Calculated properties

We ran GGA-PBEsol on random vacancies on the Si sublattice of lanthanum disilicide (LaSi₂) (I4₁/amd) (Si-site fraction 9%, overall site fraction 6.2/100) (remark: from only one cell) and found that its typical distance from La to the nearest La is 4.05 Å, its typical distance from La to the nearest Si is 3.10 Å and its typical distance from Si to the nearest Si is 2.36 Å.